DFT results

According to GFN1-xTB (tight binding), ordered AlP0.2As0.8 in R3m has a modulus of rigidity (Hill average) of 29.46 GPa, a modulus of elasticity (Hill average) of 77.17 GPa, an elastic stiffness constant C11 of 114.7 GPa, an elastic stiffness constant C12 of 48.29 GPa, an elastic stiffness constant C13 of 40.16 GPa and an elastic stiffness constant C33 of 122.3 GPa.

According to WC, ScYN2 in P4/mmm (remark: doubtful) has a modulus of rigidity (Hill average) of 137.5 GPa, a modulus of elasticity (Hill average) of 329.0 GPa, an elastic stiffness constant C11 of 361.8 GPa, an elastic stiffness constant C12 of 83.14 GPa, an elastic stiffness constant C13 of 88.79 GPa and an elastic stiffness constant C33 of 380.7 GPa.

According to GFN1-xTB (tight binding), ordered Si0.1Ge0.9 in R3m has a modulus of rigidity (Hill average) of 34.10 GPa, a modulus of elasticity (Hill average) of 87.98 GPa, an elastic stiffness constant C11 of 118.9 GPa, an elastic stiffness constant C12 of 48.09 GPa, an elastic stiffness constant C13 of 42.66 GPa and an elastic stiffness constant C33 of 124.0 GPa.

According to rVV10, yttrium monochloride (YCl) in P-3m1 (remark: doubtful: the cell is unstable against strain in DFT) has a modulus of rigidity (Hill average) of 8.45 GPa, a modulus of elasticity (Hill average) of 23.19 GPa, an elastic stiffness constant C11 of 55.60 GPa, an elastic stiffness constant C12 of 36.55 GPa, an elastic stiffness constant C13 of 13.50 GPa and an elastic stiffness constant C33 of 44.19 GPa.

At the PBE level, HfSrSb2Te2 in P4mm shows a modulus of rigidity (Hill average) of 26.89 GPa, a modulus of elasticity (Hill average) of 68.89 GPa, an elastic stiffness constant C11 of 90.95 GPa, an elastic stiffness constant C12 of 58.35 GPa, an elastic stiffness constant C13 of 23.69 GPa and an elastic stiffness constant C33 of 85.81 GPa.

At the PBEsol level, aphthitalite (NaK3S2O8) shows a modulus of rigidity (Hill average) of 20.58 GPa, a modulus of elasticity (Hill average) of 51.50 GPa, an elastic stiffness constant C11 of 65.48 GPa, an elastic stiffness constant C12 of 24.58 GPa and an elastic stiffness constant C13 of 14.58 GPa.

At the PET-OMat-S (machine-learned potential) level, NiPtTi2Si4 in Pm shows a modulus of rigidity (Hill average) of 64.50 GPa and a modulus of elasticity (Hill average) of 167.0 GPa.

According to MACE-MPA-0 (machine-learned potential), Mg2CaBaO4 in P4/mmm has a modulus of rigidity (Hill average) of 36.62 GPa, a modulus of elasticity (Hill average) of 96.45 GPa, an elastic stiffness constant C11 of 197.4 GPa, an elastic stiffness constant C12 of 104.1 GPa, an elastic stiffness constant C13 of 23.90 GPa and an elastic stiffness constant C33 of 134.2 GPa.

At the SevenNet-l3i5 (machine-learned potential) level, aluminium niobate (AlNbO4) in P2_1/c shows a modulus of rigidity (Hill average) of 115.9 GPa, a modulus of elasticity (Hill average) of 301.3 GPa, a ν_VRH of 0.300, a longitudinal sound velocity v_l (polycrystalline) of 8.779 km/s, a speed of sound (shear waves, polycrystal) of 4.690 km/s and a Debye temperature (elastic) of 732.3 K.

According to PET-OMat-S (machine-learned potential), In2GaP3 in Imm2 (on the lattice of In2GaAs3) has a modulus of rigidity (Hill average) of 31.81 GPa, a modulus of elasticity (Hill average) of 72.37 GPa, a ν_VRH of 0.138, a longitudinal sound velocity v_l (polycrystalline) of 4.388 km/s, a speed of sound (shear waves, polycrystal) of 2.844 km/s and a Debye temperature (elastic) of 307.3 K.

At the PET-MAD-S 1.6 (machine-learned potential) level, In2Cu2SSe3 in C2 shows a modulus of rigidity (Hill average) of 21.86 GPa and a modulus of elasticity (Hill average) of 58.52 GPa.

According to SevenNet-l3i5 (machine-learned potential), Al2Ga4N3As3 in P3m1 has a modulus of rigidity (Hill average) of 26.90 GPa, a modulus of elasticity (Hill average) of 71.90 GPa, an elastic stiffness constant C11 of 97.52 GPa, an elastic stiffness constant C12 of 49.64 GPa, an elastic stiffness constant C13 of 59.24 GPa and an elastic stiffness constant C33 of 145.1 GPa.